At the level of a mean-field microkinetic model on r2SCAN+rVV10//rev-vdW-DF2 (worse than guessing on published processes), thermal ALD of tungsten films on W(110) from WCl6, with B2H6 as the second reactant (doses: 10 Pa for 2 s then 100 Pa for 10 s, with 5 s purges) (remark: this model missed its lab check; self-limited growth) shows a net W atom uptake per ALD cycle at 300 °C of 1.7 atoms/nm² and a net W atom uptake per ALD cycle at 400 °C of 5.8 atoms/nm².